the reaction Al(CH3CH(CH2)CH3)3Cl* + NiCl* → Al(CH3CH(CH2)CH3)2Cl* + Ni(CH3CH(CH2)CH3)Cl* on Al/Ni-terminated NiAl(110) was studied in rev-vdW-DF2 (remark: this method missed its lab check; only an estimate, as no saddle converged), where its activation barrier from reactants adsorbed at infinite separation equals 0.26 eV.
Within RPBE//rev-vdW-DF2, the reaction Al(CH3CH(CH2)CH3)3I* + ScI2* → Al(CH3CH(CH2)CH3)2I* + Sc(CH3CH(CH2)CH3)I2* on Al/Sc-terminated Al3Sc(111) (remark: an adsorbate has partly split; the saddle is only one stage's, and another may be higher; the barrier may be too low, as DFT didn't follow the whole path; DFT didn't follow the whole path) is found to have an activation barrier from reactants adsorbed at infinite separation of 0.42 eV.
Within r2SCAN+rVV10//rev-vdW-DF2, the reaction AlF* + H* → Al* + HF* on Al-terminated γ-TiAl(110) (remark: the same calculation in rev-vdW-DF2 missed its lab check; the saddle has no imaginary mode on a rigid slab; the slab's lower magnetic state isn't used) is found to have an activation barrier from reactants adsorbed at infinite separation of 2.91 eV.
the reaction TiCpCl3* + H* → TiCl3* + CpH* on N/Ti-terminated TiN(100) was studied in RPBE//rev-vdW-DF2 (remark: the saddle is only one stage's, and another may be higher; a lower minimum lies just before the saddle; DFT didn't follow the whole path), where its activation barrier from reactants adsorbed at infinite separation equals 0.71 eV.
the surface step NH3* + Cl* → NH2* + HCl* on an Rh(111) slab carrying 6.0 preadsorbed Cl atoms per nm² (in-plane cell area 1.01 nm²) was studied in optB88-vdW//rev-vdW-DF2 (remark: the same calculation in rev-vdW-DF2 missed its lab check on clean surfaces' barriers), where its activation barrier from reactants adsorbed at infinite separation equals 2.04 eV and its reverse activation barrier from the separately adsorbed products equals 0.63 eV.
Within RPBE//rev-vdW-DF2, the reaction Mo(NH2)Br* + H* → Mo(NH2)* + HBr* on Mo/N-terminated β-Mo2N(001) (remark: the program warned about an electronic state; the saddle is only one stage's, and another may be higher; DFT didn't follow the whole path; the top lies below the separated reactants or products) is found to have an activation barrier from reactants adsorbed at infinite separation of 2.53 eV.
Within optB88-vdW//rev-vdW-DF2, the reaction HCOOH* + O* → HCOO* + OH* on Mo(321) (remark: the same calculation in rev-vdW-DF2 missed its lab check) is found to have an activation barrier from reactants adsorbed at infinite separation of 0.17 eV.
the reaction of the adsorbed tetramethylethylenediamine complex Co(tmeda)Cl2 with adsorbed Al(C2H5)2 to yield the adsorbates Co(tmeda)Cl and Al(C2H5)2Cl on CoAl(110) terminated by aluminum and cobalt (tmeda: tetramethylethylenediamine) was studied in optB88-vdW//rev-vdW-DF2 (remark: the same calculation in rev-vdW-DF2 missed its lab check; only an estimate, as no saddle converged), where its activation barrier from reactants adsorbed at infinite separation equals 0.36 eV.
cyclo[C(CHCH)CHCHCHCHCH]_ad + O_ad → cyclo[C(CHC)CHCHCHCHCH]_ad + OH_ad on the (10-15) surface of Ru was studied in optB88-vdW//rev-vdW-DF2 (remark: the same calculation in rev-vdW-DF2 missed its lab check), where its activation barrier from reactants adsorbed at infinite separation equals 1.27 eV.
Within rev-vdW-DF2, the reaction Ir(EtCp)(cod)* + O* → Ir(cod)* + cyclo[C(CH2CH3)(O)CHCHCHCH]* on Ir(111) precovered with 5.0 O per nm² (1.61 nm² cell, cod: 1,5-cyclooctadiene) (remark: this method missed its lab check on clean surfaces' barriers; only an estimate, as no saddle converged; DFT didn't follow the whole path) is found to have an activation barrier from reactants adsorbed at infinite separation of 1.97 eV.
the reaction AlH3Cl* + Cu* → AlH2Cl* + CuH* on Cu(111) was studied in RPBE//rev-vdW-DF2 (remark: the saddle is only one stage's, and another may be higher; DFT didn't follow the whole path), where its activation barrier from reactants adsorbed at infinite separation equals 0.32 eV.
CH(ad) + O(ad) → C(ad) + OH(ad) on (0001)-oriented Co was studied in RPBE//rev-vdW-DF2, where its activation barrier from reactants adsorbed at infinite separation equals 1.72 eV.
the reaction RuCl* + H* → Ru* + HCl* on Ru/Si-terminated CsCl-type RuSi(110) was studied in rev-vdW-DF2 (remark: this method missed its lab check), where its activation barrier from reactants adsorbed at infinite separation equals 1.56 eV.
Within optB88-vdW//rev-vdW-DF2, the reaction Ni(CH2CHCH2)(Cp)* + H* → Ni(Cp)* + CH3CHCH2* on Ni(111) (remark: the same calculation in rev-vdW-DF2 missed its lab check; the path may rise further; a much lower path may exist; only an estimate, as no saddle converged) is found to have an activation barrier from reactants adsorbed at infinite separation of 1.21 eV.
Within RPBE//rev-vdW-DF2, the reaction NH3* + Br* → NH2* + HBr* on Si-terminated NbSi2(10-12) is found to have an activation barrier from reactants adsorbed at infinite separation of 1.39 eV.
Within RPBE//rev-vdW-DF2, the reaction TaF5* + AlI2* → TaF4* + AlFI2* on Al-terminated Al3Ta(110) is found to have an activation barrier from reactants adsorbed at infinite separation of 0.15 eV.
the surface reaction IrCl(CO)3(ads) + AlCl3(ads) → Ir(CO)3(ads) + AlCl4(ads) on Al/Ir-terminated IrAl(110) was studied in rev-vdW-DF2 (remark: this method missed its lab check; only an estimate, as no saddle converged; further bonds break past the saddle), where its activation barrier from reactants adsorbed at infinite separation equals 0.28 eV.
Within r2SCAN+rVV10//rev-vdW-DF2, the reaction SiCH3* + H* → CH4* + Si* on Co/Si-terminated CoSi(100) (remark: the same calculation in rev-vdW-DF2 missed its lab check; the slab's lower magnetic state isn't used) is found to have an activation barrier from reactants adsorbed at infinite separation of 1.86 eV.
Within r2SCAN+rVV10//rev-vdW-DF2, the reaction Ti(N(CH3)2)3(Cp)* + H* → Ti(N(CH3)2)2(Cp)* + HN(CH3)2* on Si-terminated C49-TiSi2(021) (axes a < c < b) (remark: the same calculation in rev-vdW-DF2 missed its lab check; the saddle is only one stage's, and another may be higher; DFT didn't follow the whole path) is found to have an activation barrier from reactants adsorbed at infinite separation of 1.34 eV.
Within RPBE//rev-vdW-DF2, the surface step Si3H8* + F* ⟶ SiH3SiH2SiH2* + HF* on tetragonal MoSi2(112) terminated by Si is found to have an activation barrier from reactants adsorbed at infinite separation of 2.16 eV.
Within rev-vdW-DF2, the reaction of WBr* with H* forming W* and HBr* on W(110) (remark: this method missed its lab check; a lower minimum lies just before the saddle) is found to have an activation barrier from reactants adsorbed at infinite separation of 2.54 eV.
Within r2SCAN+rVV10//rev-vdW-DF2, MoBr4* + SiH3* → MoBr3* + SiH3Br* on Mo3Si(110) (Si termination) (remark: the same calculation in rev-vdW-DF2 missed its lab check; only an estimate, as no saddle converged) is found to have an activation barrier from reactants adsorbed at infinite separation of 1.02 eV.